Simulation summary

formula, case, method, result, observed
chalcopyrite cadmium silicon arsenide, "In(Cd), 1/8 substitution", r2SCAN, lattice constant a 5.956 Å; lattice constant c 10.90 Å; mean distance from the doped site to its 4 nearest neighbours 2.672 Å; change in volume per atom 0.772 %, -
tetrataenite (NiFe), -, PBEsol, lattice constant a 2.468 Å; lattice constant c 3.533 Å, "a = 2.533, c = 3.582 Å (tetrataenite, tetraauricupride type, primitive tetragonal cell, Z=1)"